{"compound": "Sc2SnS", "space_group": "R3m", "method": "DFT-r2SCAN", "density of states at the Fermi energy including spin-orbit interaction [per eV per atom]": 0.56}
{"compound": "CuMgF4", "space_group": "I4/mcm", "method": "r2SCAN+U", "electric field gradient Vzz at Cu [×10²¹ V/m²]": -18.4, "Cu quadrupolar asymmetry parameter ηQ": 0.01, "abs(CQ) for Cu [MHz]": 98.0, "frequency of the uppermost Cu NQR line [MHz]": 49.0, "electric field gradient Vzz at Mg [×10²¹ V/m²]": 0.53, "Mg quadrupolar asymmetry parameter ηQ": 0.00}
{"compound": "Li2HfTiPt2In2", "space_group": "P-4m2", "method": "DFT-r2SCAN", "formation energy per atom [eV/atom]": -0.79}
{"compound": "MoNi3Zn2", "space_group": "P4/mmm", "method": "DFT-r2SCAN", "electric field gradient Vzz at Mo [×10²¹ V/m²]": -0.54, "Mo quadrupolar asymmetry parameter ηQ": 0.00, "abs(CQ) for Mo [MHz]": 0.286, "frequency of the uppermost Mo NQR line [MHz]": 0.086, "electric field gradient Vzz at Zn [×10²¹ V/m²]": -1.12, "Zn quadrupolar asymmetry parameter ηQ": 0.00}
{"compound": "La2Ag2GeSi", "space_group": "P3m1", "method": "DFT-r2SCAN", "number of electrons in occupied 5d states per La atom": 2.0, "occupied La 5d band centre relative to EF [eV]": -2.64, "number of electrons in occupied 4f states per La atom": 0.2, "occupied La 4f band centre relative to EF [eV]": -1.87, "number of electrons in occupied 4d states per Ag atom": 9.7, "occupied Ag 4d band centre relative to EF [eV]": -5.55}
{"compound": "C17H19ClN2O", "space_group": "P-1", "method": "DFT-HSE06", "calculated direct band gap [eV]": 2.53, "calculated band gap with SOC [eV]": 2.53}
{"compound": "Rb2KRuOF5", "space_group": "I4mm", "method": "DFT-r2SCAN", "mean Rb Bader volume [Å^3]": 26.9, "mean K Bader volume [Å^3]": 17.2, "mean Ru Bader volume [Å^3]": 11.0, "mean O Bader volume [Å^3]": 17.0, "mean F Bader volume [Å^3]": 15.8}
{"compound": "Sr10Fe10O27", "space_group": "Pmm2", "method": "r2SCAN+U", "formation energy per atom [eV/atom]": -2.31}
{"compound": "Rb3IO4", "space_group": "Imm2", "method": "DFT-HSE06", "calculated Eg [eV]": 3.57}
{"compound": "Ir4Zn2InSn", "space_group": "P4/mmm", "method": "DFT-r2SCAN", "partial DOS of Ir 5d states at EF per eV and Ir atom": 0.23, "partial DOS of Zn 3d states at EF per eV and Zn atom": 0.007, "partial DOS of In 5s states at EF per eV and In atom": 0.013, "partial DOS of In 5p states at EF per eV and In atom": 0.073, "partial DOS of Sn 5s states at EF per eV and Sn atom": 0.011, "partial DOS of Sn 5p states at EF per eV and Sn atom": 0.084}
{"compound": "K2(SH)I", "space_group": "P21/m", "method": "r2SCAN+rVV10 shifted to the HSE06 gap", "E_onset (direct absorption, α = 1/μm) [eV]": 4.78, "calculated absorption threshold measured from the band-gap energy [eV]": 0.08, "E_onset (direct absorption, α = 10/μm) [eV]": 5.58, "optical absorption coefficient for vertical transitions at a wavelength of 589 nm [per μm]": 0.00, "ideal solar conversion efficiency of a 0.5 micron thick PV cell without phonon-assisted absorption [%]": 0.0}
{"compound": "Pt9In2Bi", "space_group": "P4/mmm", "method": "DFT-r2SCAN", "density of electronic states at εF [per eV per atom]": 0.48}